Simulation summary

HSE with exact exchange tuned to Koopmans' condition for each design run on single hole in the corundum polymorph of In2O3 subjected to +2% and 0% strains finished: self-trapping energy = 0.480 eV, hopping barrier = 0.155 eV, optical depth of the localised level = 1.71 eV, residual energy after hole removal = 0.000 eV
Our DFT code (PBEsol with a tuned U) run on a hole in corundum Ga2O3 at strains of −2.5% and −2% finished: self-trapping energy = 0.394 eV, hopping barrier = 0.367 eV, optical depth of the localised level = 1.96 eV
Our DFT code (PBEsol with a tuned U) run on a hole in MgO at strains of +0.5% and 0% finished: self-trapping energy = 0.295 eV, hopping barrier = 0.389 eV, optical depth of the localised level = 1.89 eV
VASP (tuned hybrid, single points) run on hole in zircon-type HfSiO4 under strains of −1% and 0% finished: self-trapping energy = 0.406 eV, hopping barrier = 0.268 eV, optical depth of the localised level = 2.00 eV
HSE with exact exchange tuned to Koopmans' condition for each design run on hole carrier in rutile-phase SnO2 with applied lattice strains of +2% and −1% finished: self-trapping energy = 0.295 eV, hopping barrier = 0.374 eV, optical depth of the localised level = 1.70 eV, residual energy after hole removal = 0.000 eV
HSE with exact exchange tuned to Koopmans' condition for each design run on single hole in the corundum polymorph of Al2O3 subjected to −2% and 0% strains finished: self-trapping energy = 0.659 eV, hopping barrier = 0.134 eV, optical depth of the localised level = 2.44 eV, residual energy after hole removal = 0.000 eV